Calculated properties

When a C dangling bond (backed by three Si) with added F near the interface of SiO2 on 4H-SiC(11-20) (0.9 Å into the 4H-SiC from interface 2) is calculated with HSE06 hybrid DFT (remark: one site in one model; the site was built around H, so may be tight; a lower structure may be missing; the passivant doesn't stay bonded at the defect; the defect moves or rebonds away from this site; its rebonding leaves an atom further out short of a bond; its depth differs with its charge; not checked against measurements), the energy cost of removing the bound F as a free atom with E_F at the conduction band edge of 4H-SiC is 3.48 eV.

When V_O + F near the GeO2/Ge(001) interface (d_int = 0.4 Å (in a-GeO2, from interface #1)) is calculated with HSE06 hybrid DFT (remark: one site in one model; not checked against measurements), the F binding energy at fixed charge state q = +1 (free-atom reference, positive = bound) is 5.00 eV, the F binding energy at fixed charge state q = 0 (free-atom reference, positive = bound) is 4.00 eV, the F binding energy at fixed charge state q = -1 (free-atom reference, positive = bound) is 4.51 eV, the fluorine binding energy referenced to the free atom for a Fermi level at the germanium valence band edge (positive when bound) is 4.58 eV, the binding energy E_b with respect to a free F atom (E_F at Ge mid-gap, E_b > 0 if bound) is 4.25 eV and the dissociation energy to release a free F atom with the Fermi level at the CBM of Ge (positive if bound) is 4.16 eV.

When N on O's site with added F near the interface of amorphous SiO2 on amorphous InGaZnO4 (1.3 Å into the amorphous InGaZnO4 from interface 1) is calculated with HISS (remark: one site in one model; includes a wider rearrangement of the stack; its depth differs with its charge; not checked against measurements), the F binding energy at fixed charge state q = 0 (free-atom reference, positive = bound) is 3.15 eV.

When Ga-site Al with added F close to the a-HfO2/a-InGaZnO4 interface (d_int = 1.0 Å (in a-InGaZnO4, from interface #1)) is calculated with r2SCAN meta-GGA (remark: one site in one model; not checked against measurements), the binding energy of F relative to a free F atom (positive if bound), Fermi level at the CBM of amorphous InGaZnO4 is 3.08 eV.

We ran HSE06 hybrid DFT on an interfacial In dangling bond backed by two P and one O, with F added, in Al2O3 on In-terminated InP(001) (depth 0.4 Å in InP from interface 1, upper cation-terminated InP(001)/Al2O3 interface) (remark: one site in one model; the site was built around H, so may be tight; a lower structure may be missing; the passivant also bonds to other atoms; not checked against measurements) and found that its F binding energy at fixed charge state q = 0 (free-atom reference, positive = bound) is 5.07 eV and its E_b vs. free F atom (E_F = E_c of InP, > 0 if bound) is 5.07 eV.

We ran HSE06 hybrid DFT on a near-interface V_N–F defect in the Al2O3/Al0.25Ga0.75N(0001) stack (Ga-face Al0.25Ga0.75N(0001)/Al2O3, interface no. 1, 1.5 Å on the Al0.25Ga0.75N side) (remark: one site in one model; the defect moves or rebonds away from this site; not checked against measurements) and found that its F binding energy at fixed charge state q = +2 (free-atom reference, positive = bound) is 4.54 eV, its F binding energy at fixed charge state q = +1 (free-atom reference, positive = bound) is 3.28 eV, its E_b vs. free F atom (E_F = E_v + E_g/2 in Al0.25Ga0.75N, > 0 if bound) is 4.25 eV and its E_b vs. free F atom (E_F = E_c of Al0.25Ga0.75N, > 0 if bound) is 4.84 eV.